Simulation summary

1. gaseous GeHEt2, name: diethylhydridogermanium: ωB97M-V without VV10//ωB97X-D3(BJ) (remark: not checked against measurements) mean electronic polarisability at zero frequency 13.0 Å³
2. pristine AlN(101̄0): HSE06 ΔSCF on r2SCAN+rVV10 geometries (remark: its lab check passed, but had no case like this; its calibration, in a metal, may not carry over) interior Al 2p3/2 XPS peak position (ca. 4 Å deep) on a vacuum-referenced binding-energy scale calibrated with one measured line 77.40 eV
3. monoclinic HfO₂ of space group P21/c doped with Al (6.25% of cation sites) and Si (3.12% of cation sites), compensated by vacancies on 1.56% of O sites, σ = 0, single SQS configuration, Hf₂₉Al₂SiO₆₃: r2SCAN+rVV10 (remark: not checked against measurements) Hill bulk modulus, BH 209 GPa, Hill-averaged shear modulus 91 GPa
4. hydroxylated (1̄11) surface of monoclinic HfO₂ with 2.3 terminal and 2.3 bridging OH groups per nm², C atom (in C13H17Hf; bonded to H, 2 C and Hf; one of 8 alike) of the adsorbed product of the step O-H* + Hf(MeCp)2Me(OMe) → O-Hf(MeCp)2Me* + MeOH, adsorbed at an areal density of 0.76/nm²: HSE06 ΔSCF on r2SCAN+rVV10 geometries (remark: its lab check passed, but had no case like this; the product may have lower forms) EB(C 1s) (adsorbate-free surface E_vac = 0, calibrated to one experimental line) 289.59 eV
5. Al- and F-doped o-HfO₂ (Pca2₁), Al on 12.5% of cation sites and F on 6.25% of anion sites, σ = 0, single SQS configuration, Hf₂₈Al₄O₆₀F₄: HSE06 (remark: a more distorted form of the stress-free polar phase is lower) mean strain-clamped static permittivity, electronic plus ionic 22.3, static dielectric tensor component ε11 at fixed strain, with 1 along the long axis a 17.9, strain-clamped static dielectric constant εbb 21.9, εc at fixed strain (static, polar axis) 27.0
6. quartz (silicon(IV) oxide) in P3₂21, No. 154, arsenic-on-silicon substitution complexed with a fluorine-on-oxygen substitution, charge -1, spin 1/2, about C1 symmetry, nucleus: O with 2 Si at 1.60 to 1.61 Å, 3.45 Å from the atom with the most spin: HSE06 (remark: this charge is never the stable one) p-orbital spin population in the atom's PAW sphere 0.003 electrons
7. gaseous Sb(SiH3)3, name: tris(silyl)antimony: r2SCAN-D4//ωB97X-D3(BJ) (remark: not checked against measurements) vertical ionization energy 8.83 eV, IE_ad 7.82 eV, adiabatic electron affinity 0.43 eV, anion vertical electron detachment energy (VEDE) 1.56 eV
8. *MoO₂I₂ → *MoO₂I + *I on Mo(110) predosed with boron to 23.2 atoms nm⁻², cell cross-section 1.12 nm^2: rev-vdW-DF2 (remark: this method missed its lab check on clean surfaces' barriers; the path may rise further; only an estimate, as no saddle converged) activation energy (Ea) relative to the adsorbed reactant state 0.12 eV, transition-state level on the energy profile, with the gas-phase reactant as zero -1.48 eV
9. the gas-phase dissociative ionization e⁻ + MoCl2(NH2) → MoCl2 + NH2⁺ + 2 e⁻: PBE0-D3(BJ)//ωB97X-D3(BJ) (remark: not checked against measurements) minimum energy thermochemically required for the reaction at 0 K 14.70 eV
10. breakdown of HCOOH already adsorbed on ruthenium (0001) into HCO* and OH*: r2SCAN+rVV10//rev-vdW-DF2 (remark: the same calculation in rev-vdW-DF2 missed its lab check) activation energy (Ea) relative to the adsorbed reactant state 0.23 eV, transition-state level on the energy profile, with the gas-phase reactant as zero -0.79 eV
11. In-doped antipolar orthorhombic Pbca Hf₀.₅Zr₀.₅O₂ with 12.5% In on the cation sites and 3.12% charge-compensating O vacancies on the O sites, σ = 0, single SQS configuration, Hf₁₄Zr₁₄In₄O₆₂: LDA (remark: not checked against measurements) total energy relative to the ferroelectric orthorhombic phase (Pca21) -8.2 meV per formula unit
12. amorphous Ga2O3, O atom (neighbours Ga at 1.81 Å (which has 3 O), Ga at 1.89 Å (4 O), Ga at 1.97 Å (6 O); 2.83 Å from the defect) at an O vacancy (charge 0; the missing O was bonded to 3 Ga; nearest metals Ga at 1.3 Å, Ga at 1.8 Å, Ga at 1.9 Å, Ga at 3.2 Å and Ga at 3.4 Å), 1 eV broadening, energy scale calibrated to ZnO's measured peak: r2SCAN with half a core hole (remark: such values missed their lab check; a learned potential made the glass; includes a lasting rearrangement of the glass) O K-edge onset energy (σ = 0.25 Mb) 533.02 eV, O K-edge absorption centroid position in the 528–548 eV window 539.58 eV, energy of the 1st of 4 peaks in the oxygen K-edge X-ray absorption spectrum 535.0 eV, O K-edge absorption peak energy (2nd of 4 peaks) 538.3 eV, hν at O K-edge XAS peak 3 of 4 542.5 eV, 4th peak energy in O K-XANES (of 4 peaks) 546.8 eV
13. neutral Ni atom interacting with a neutral Hf atom in vacuum, pair energy minus the sum of the isolated-atom energies, lowest state found: scalar-relativistic MP2 (remark: not checked against measurements; lacks spin-orbit coupling, which matters here) V(r = 1 Å) 126.3 eV, V(r = 1.1 Å) 73.24 eV, V(r = 1.2 Å) 41.38 eV
14. Sc- and P-codoped o-HfO₂ (Pca2₁), Sc at 9.38% and P at 9.38% of the cation sublattice, zero external stress, one Hf₂₆Sc₃P₃O₆₄ SQS supercell, one domain, index 1 for the long axis and 3 for the polar axis, pointing along P relative to fluorite: HSE06 (remark: not checked against measurements) C11 241 GPa, C22 307 GPa, C33 321 GPa, C23 126 GPa, C13 73 GPa, C12 93 GPa
15. the reaction H2* → 2 H* on Al/Sc-terminated Al3Sc(111) precovered with 10.3 H per nm², 1.16 nm² cell: rev-vdW-DF2 (remark: not checked against measurements) reaction energy with each species adsorbed separately -0.07 eV
16. amorphous oxide with a metal composition of In:Ga:Zn = 5:1:3, In atom (bonded to 5 O; 2.80 Å from the defect) at interstitial H (charge -1; as a hydroxyl; nearest metals Zn at 2.4 Å, Ga at 2.5 Å, In at 2.6 Å, In at 2.7 Å and In at 2.8 Å): LAK on r2SCAN geometries (remark: such values missed their lab check, which had only other elements; a learned potential made the glass; metals trap two of the electrons, and in HSE06 such forms are almost never as stable as charge +1; the sign means little, as η is near 1) C_Q(¹¹⁵In) 39 MHz
17. gas-phase fragmentation reaction [CF₃CH₂OH]⁺ → [CH₂OH]⁺ + CF₃, parent molecule: 2,2,2-trifluoroethanol: ωB97M-V//ωB97X-D3(BJ) (remark: not checked against measurements) dissociation energy (T = 0 K) 0.64 eV
18. one Ir adatom on unpassivated Ge(100) with buckled Ge–Ge dimers in a p(2×2) arrangement, surface reaction allowed: GGA-PBEsol (remark: the same calculation in r2SCAN+rVV10 missed its lab check; it reacts with the surface, and a lower structure may well be missing) E_bind vs. free atom (> 0 if bound) 6.54 eV
19. a-InGaZnO₄ (low density, 5.24 g/cc), O atom (bonded to 2 In, 1 Ga and 1 Zn; 2.53 Å from the defect) at an O vacancy holding two H (charge 0; as two H on metals; the missing O was bonded to 2 In and 2 Zn; nearest metals Zn at 2.1 Å, In at 2.2 Å, Zn at 2.6 Å, In at 3.2 Å and Ga at 3.4 Å): LAK on r2SCAN geometries (remark: such values missed their lab check; a learned potential made the glass; includes a lasting rearrangement of the glass) electric quadrupole coupling constant C_Q of the O-17 nucleus 0.80 MHz
20. RuAl (ruthenium monoaluminide) in Pm3̄m, No. 221, aluminum-site vacancy: r2SCAN + dilute-defect thermodynamics with r2SCAN vibrations (remark: this method missed its lab check on diffusion in compounds; uses lower magnetic states in which it wasn't relaxed) log₁₀ of the thermal-equilibrium defect concentration per lattice site at 400 °C at exact stoichiometry -23.6, log10 ceq (per lattice site) at 400 °C, Al-rich by 0.2 at.% -25.5, log10 ceq (per lattice site) at 400 °C, Ru-rich by 0.2 at.% -21.6
21. alpha-aluminum(III) oxide, carbon-on-aluminum substitution, off-centre C configuration, q = +1, n_def = 1 × 10^20 cm^-3, phonon–electron scattering omitted: r2SCAN + T-matrix and Boltzmann transport (remark: this method missed its lab check on dopants that give free carriers; the defect's scattering is probably a little low) κL (⊥ c, 300 K) 30.0 W m⁻¹ K⁻¹, lattice thermal conductivity along the c axis at room temperature 30.8 W m⁻¹ K⁻¹
22. Ir (iridium) in Fm3̄m, No. 225, sodium impurity atoms dissolved: r²SCAN (remark: this method missed its lab check on differences between solutes) equilibrium activation enthalpy of vacancy-assisted diffusion, with its most stable site as the zero of energy 4.11 eV
23. neutral V atom interacting with a neutral Cs atom in vacuum, for the lowest-energy unrestricted determinant found: scalar-relativistic r2SCAN expectation value of S² at a separation of 0.7 Å 0.00, expectation value of S² at a separation of 0.8 Å 0.00, expectation value of S² at a separation of 0.9 Å 0.00, expectation value of S² at a separation of 1 Å 2.02, expectation value of S² at a separation of 1.1 Å 2.01, expectation value of S² at a separation of 1.2 Å 6.01
24. zinc-doped Hf₀.₅Zr₀.₅O₂, monoclinic P21/c polymorph, 3.12% cation-site substitution, 1.56% of O sites vacant as compensation, σ = 0, single SQS configuration, Zr₁₆Hf₁₅ZnO₆₃: r2SCAN+rVV10 Q_Bader(Zn), mean 1.37 e, Q_Bader(Hf), mean 2.72 e, Q_Bader(Zr), mean 2.68 e, Q_Bader(O), mean -1.35 e
25. NbVP in Pnma, r2SCAN structure, axes b < a < c: r²SCAN ρ₀λ product along a (constant mean free path approximation) 9.43 ×10⁻¹⁶ Ω m², ρ₀λ product along b (constant mean free path approximation) 12.4 ×10⁻¹⁶ Ω m², c-axis ρ₀λ figure of merit in the constant-mean-free-path approximation 14.0 ×10⁻¹⁶ Ω m², resistivity-mean free path product ρλ in the constant-λ approximation (from the orientationally averaged conductivity) 11.6 ×10⁻¹⁶ Ω m²
26. cubic boron monoarsenide in F4̄3m, No. 216, carbon-on-arsenic substitution, atoms exchanged with reservoirs of the pure elements: rev-vdW-DF2 with HSE06 band edges (remark: not checked against measurements) formation energy with the Fermi level at midgap 1.10 eV, lowest-formation-energy charge state at midgap -1 e
27. S solute atom in the Σ7 (321)/[1̄11] symmetric tilt GB in face-centred cubic Rh, solute replacing Rh at 0.5 Å from the GB plane, coverage of 1 atom per 0.81 nm²: r²SCAN (remark: this method missed its lab check) E_seg relative to a substitutional site in bulk Rh (negative if bound) -1.55 eV
28. Ag (single atom) / free-standing pristine 1L 1T-TiS₂, at the saddle point for penetration through the sheet: r2SCAN+rVV10 distance of the atom from the monolayer mid-plane 0.18 Å, QTAIM charge of Ag 0.27 e, Ag magnetic moment (Hirshfeld) 0.01 μ_B, total spin moment M_tot 0.98 μ_B, d_min(Ag–S) 2.38 Å, d_min(Ag–Ti) 2.48 Å
29. amorphous Ta₂O₅ with 4.7 OH per 100 Å² of surface, reaction [C2H5O]* + MoCl5 → Cl* + [C2H5O]MoCl4 at a full inhibitor layer of ethanol (bound by EtOH + OH* → C2H5O* + H2O; 4.7 per nm²), less one molecule per cell,, surface cell area 1.27 nm², p = 10 Pa: transition-state theory on HSE06-D3(BJ)//r2SCAN+rVV10 (remark: not checked against measurements; in the adsorbed product the ligand only bridges to the surface; one patch of a glass that a learned potential made; the separated products may be too high; the slab has a lower form; with estimated vibrations) Ea for desorption of the gaseous product (Arrhenius, 400 °C) 0.88 eV, log10 of the desorption rate constant of the gaseous product in s⁻¹ at 400 °C 11.9
30. cyclo[CH₂CH₂CH₂CHCHCH](ads) on Al₃Ti(110), Al-terminated: rev-vdW-DF2 q_ads (Bader) -0.81 e, ΔΦ (after minus before adsorption) at one adsorbate per 1.4 nm² -0.30 eV, highest harmonic vibrational frequency of the adsorbate 3036 cm^-1
31. InSb (indium monoantimonide), arsenic-on-indium substitution: HSE06 shortest As–Sb bond length, q = +2 2.74 Å, displacement of As from the lattice site in charge state +2 0.00 Å
32. neutral N atom interacting with a neutral Se atom in vacuum, for the lowest-energy unrestricted determinant found: scalar-relativistic r2SCAN expectation value of S² at a separation of 0.125 Å 3.75, expectation value of S² at a separation of 0.15 Å 3.75, expectation value of S² at a separation of 0.2 Å 3.75, expectation value of S² at a separation of 0.25 Å 3.76, expectation value of S² at a separation of 0.3 Å 3.75, expectation value of S² at a separation of 0.35 Å 0.77